First-principles data

At the r2SCAN+rVV10 level, a surface O atom (bonded to 2 Zn, and to Sn of the adsorbate; 0.2 Å above the adsorbate-free surface's top heavy atom) beside the adsorbed product of the step O-Sn(OMe)3* + H2O → O-Sn(OH)(OMe)2* + MeOH (earlier: Sn(OMe)4 monomer binds at O-H and loses OMe as MeOH) on hydroxylated (0001) surface of wurtzite ZnO with 5.6 bridging OH groups per nm² (coverage 0.92 per nm²) (remark: the slab has an unscreened polarization field; the product may have lower forms) shows a d_min(O–Zn) of 1.99 Å, a distance from O to its farthest bonded Zn neighbor of 2.19 Å and an O–Sn(ads) bond length of 1.95 Å.